Calculations on monoclinic Ag2NiTeO5 [C2/m] with r2SCAN+U (remark: the magnetic order is undecided) yield a net magnetic moment of 0.0 μB per atom.

With HSE06, we obtain for monoclinic SrCaB12O8N8 [C2] a net magnetic moment of 0.0 μB per atom.

Calculations on hexagonal ZrCoSb [P-62m] with r2SCAN yield a net magnetic moment of 0.0 μB per atom.

Calculations on orthorhombic K4LiAlO4 [Pbca] with r2SCAN yield a net magnetic moment of 0.0 μB per atom.

Calculations on tetragonal InGa2P3 [I-4m2] with r2SCAN+rVV10 yield a net magnetic moment of 0.0 μB per atom.

With r2SCANh, we obtain for monoclinic LiInSnGeN4 [Pc] a net magnetic moment of 0.0 μB per atom.

With HSE06, we obtain for rhombohedral DyBiO3 [R3c] (remark: 4f moments left out) a net magnetic moment of 0.0 μB per atom.

Calculations on cubic Na3SbSe3 [P213] with r2SCAN+rVV10 yield a net magnetic moment of 0.0 μB per atom.

Calculations on monoclinic Rb6MnInO6 [P21] with r2SCANh (remark: the magnetic order is undecided) yield a net magnetic moment of 0.0 μB per atom.

With r2SCAN, we obtain for rhombohedral La3MgS4 [R-3m] a net magnetic moment of 0.0 μB per atom.

With r2SCAN, we obtain for ScWN3 [R-3] a net magnetic moment of 0.0 μB per atom.

With r2SCAN, we obtain for cubic ZnSn3O6 [Ia-3] a net magnetic moment of 0.0 μB per atom.

With r2SCANh, we obtain for Ag6Cd3Sb4Se9S3 [R3] a net magnetic moment of 0.0 μB per atom.

Calculations on orthorhombic AuSi2AsP2 [Cmc21] with HSEsol yield a net magnetic moment of 0.0 μB per atom.

Calculations on orthorhombic Cu3VO6 [Cmc21] with r2SCAN+U yield a net magnetic moment of 0.0 μB per atom.

Calculations on K2I4O11 [P1] with HSE06 yield a net magnetic moment of 0.0 μB per atom.

Calculations on trigonal OsRh3Be16Al4 [P3m1] with r2SCAN yield a net magnetic moment of 0.0 μB per atom.

Calculations on orthorhombic AuScS2 [Pnma] with r2SCANh yield a net magnetic moment of 0.0 μB per atom.

Calculations on orthorhombic CdAl2S4 [Imma] with r2SCAN yield a net magnetic moment of 0.0 μB per atom.

With HSEsol, we obtain for orthorhombic ordered Ge0.75Si0.25O2 [Cmmm] a net magnetic moment of 0.0 μB per atom.

Calculations on Zn2SiO4 [Fd-3m] with r2SCAN yield a net magnetic moment of 0.0 μB per atom.

Calculations on SrAg2SiSe4 [I-42m] with revTPSS yield a net magnetic moment of 0.0 μB per atom.

Calculations on rhombohedral BeHg6 [R-3] with r2SCAN yield a net magnetic moment of 0.0 μB per atom.

With r2SCAN+rVV10, we obtain for orthorhombic YIn11N12 [Cmc21] a net magnetic moment of 0.0 μB per atom.

With r2SCAN+rVV10, we obtain for orthorhombic Zn2AuInSn2Te8 [P222] a net magnetic moment of 0.0 μB per atom.

With r2SCAN+rVV10, we obtain for rhombohedral GaSnBi [R3m] a net magnetic moment of 0.0 μB per atom.

With PBEsol, we obtain for zinc-blende AlAs [F-43m] a net magnetic moment of 0.0 μB per atom.

With r2SCAN, we obtain for cubic Mn2TiGe [Fm-3m] a net magnetic moment of 1.2 μB per atom.

With r2SCAN+U, we obtain for tetragonal NiPtO2 [I4122] a net magnetic moment of 0.0 μB per atom.

With r2SCAN+rVV10, we obtain for hexagonal Li4ZnP2 [P63mc] a net magnetic moment of 0.0 μB per atom.

With r2SCAN, we obtain for orthorhombic SnBrF [P212121] a net magnetic moment of 0.0 μB per atom.

With HSE06, we obtain for CsBaCdGaTe4 [C2/c] a net magnetic moment of 0.0 μB per atom.